DFT-r2SCAN predicts that a Si dangling bond (backed by two Si and one O) near the interface of HfO2/SiO2 on Si(001) (0.6 Å into the Si from interface 1, the upper (001) face of Si against SiO2, total charge 0, reaction: Si-H + HF → Si-F + H2) (remark: one path at one site in one model; only H's modes are counted; not checked against measurements) has a vibrational zero-point term in the forward activation barrier for ¹H of -0.082 eV, a ZPE correction to the forward barrier (D) of -0.058 eV, a zero-point energy correction to the reverse barrier for hydrogen of 0.039 eV, a zero-point shift of the backward barrier, ²H of 0.028 eV, a zero-point energy of the products minus that of the reactants, with hydrogen of -0.121 eV and a reaction ZPE change, products minus reactants, with D of -0.085 eV.
DFT-r2SCAN gives a Si dangling bond back-bonded to three O atoms near the interface of SiO2 on the polar (0001) and (000-1) faces of 4H-SiC (4.6 Å into the amorphous SiO2 from interface 1, the Si face, (0001), of 4H-SiC against SiO2, total charge 0, reaction: Si-Cl + H2O → Si-OH + HCl) (remark: one path at one site in one model; an end point may not be fully relaxed; a higher saddle may be missing; the path dips below its end; the products have a lower arrangement; only H's modes are counted, with one too many at the saddle; not checked against measurements) a vibrational zero-point term in the forward activation barrier for ¹H of 0.009 eV, a ZPE correction to the forward barrier (D) of 0.006 eV, a zero-point energy correction to the reverse barrier for hydrogen of 0.116 eV, a zero-point shift of the backward barrier, ²H of 0.082 eV, a zero-point energy of the products minus that of the reactants, with hydrogen of -0.107 eV and a reaction ZPE change, products minus reactants, with D of -0.076 eV.
DFT-r2SCAN predicts that a threefold-coordinated N with a dangling bond (bonded to three Ga) near the Al2O3/GaN(0001) interface (1.1 Å into the GaN from interface 2, the N face, (000-1), of GaN against Al2O3, total charge 0, reaction: N-H + H′2 → N-H′ + HH′) (remark: one path at one site in one model; only H's modes are counted, with one too many at the saddle; not checked against measurements) has a vibrational zero-point term in the forward activation barrier for ¹H of -0.123 eV, a ZPE correction to the forward barrier (D) of -0.087 eV, a zero-point energy correction to the reverse barrier for hydrogen of -0.123 eV, a zero-point shift of the backward barrier, ²H of -0.087 eV, a zero-point energy of the products minus that of the reactants, with hydrogen of 0.000 eV and a reaction ZPE change, products minus reactants, with D of 0.000 eV.
DFT-r2SCAN gives a Si dangling bond (backed by three Si, a centre of the Pb family) near the interface of SiO2 on strained Si0.75Ge0.25(110), lattice-matched in-plane to Si (0.7 Å into the Si0.75Ge0.25 from interface 2, total charge 0, reaction: Si• + H2 → Si-H + H) (remark: one path at one site in one model; the released atom ends up bonded, not free; only H's modes are counted; the same calculation in HSE06 missed its lab check) a vibrational zero-point term in the forward activation barrier for ¹H of -0.146 eV, a ZPE correction to the forward barrier (D) of -0.103 eV, a zero-point energy correction to the reverse barrier for hydrogen of -0.122 eV, a zero-point shift of the backward barrier, ²H of -0.086 eV, a zero-point energy of the products minus that of the reactants, with hydrogen of -0.024 eV and a reaction ZPE change, products minus reactants, with D of -0.017 eV.